Computed values

1. monoclinic HfO2, Al_{Hf}-S_{O} pair, charge +3, on the O site with 3 Hf at 2.04 to 2.14 Å, atom: Al with 5 O at 1.83 to 2.00 Å, 1 S at 2.30 Å and 2 Hf at 2.76 to 2.83 Å, part of the defect: r²SCAN QTAIM atomic charge of Al in the ground state 2.48 e
2. hydroxylated alpha-phase Al2O3 (0001) with 15.3 × 10¹⁴ bridging OH groups per cm², Al atom (bonded to 3 C, and to O of the surface) of intact adsorbed Al(iBu)3, surface coverage 0.73 nm⁻²: r2SCAN on r2SCAN+rVV10 geometries Q_Bader of Al (ground state) 2.31 e, net Bader charge of the core-ionized aluminum atom, core-hole charge included 2.33 e, number of electrons gained by the adsorbate on core-hole formation from Bader analysis, which overestimates the charge transfer 0.16